Compound; System; Method; Result
[WCl2(OH)2(H2O)2]⁰(aq); octahedral, triplet; B3LYP-D4/C-PCM with no outer waters; "O-H bond distance (most positive H) 0.973 angstrom; ZPVE 204.0 kJ mol⁻¹; W coordination number 6"
aqueous [Fe(C4H14N3)(OH)(H2O)3]³⁺; "octahedral, sextet, ligand bound by 2 amine N, protonated at amine N; ligand, in any protonation state: diethylenetriamine"; B3LYP-D4/C-PCM with no outer waters; "O-H bond distance (most positive H) 0.972 angstrom; ZPVE 764.7 kJ mol⁻¹; Fe coordination number 6"
aqueous [Hg(C5H7O2)(H2O)3]⁺; "roughly seesaw, singlet, ligand bound by 1 C; ligand, in any protonation state: acetylacetonate"; B3LYP-D4/C-PCM with no outer waters; "O-H bond distance (most positive H) 0.974 angstrom; ZPVE 478.4 kJ mol⁻¹; Hg coordination number 4"
aqueous species Mn(HNO3)(OH)(H2O)4²⁺; "octahedral, quintet, ligand bound by 1 O, protonated at O; ligand, in any protonation state: nitrate"; B3LYP-D4/C-PCM with no outer waters; "O-H bond distance (most positive H) 0.975 angstrom; ZPVE 367.9 kJ mol⁻¹; Mn coordination number 6"
[Hg(C2H3O2)2(H2O)2]⁰(aq); "distorted seesaw, singlet, ligand bound by 2 carboxyl O; ligand, in any protonation state: acetate"; B3LYP-D4/C-PCM with no outer waters; "O-H bond distance (most positive H) 0.971 angstrom; ZPVE 386.8 kJ mol⁻¹; Hg coordination number 4"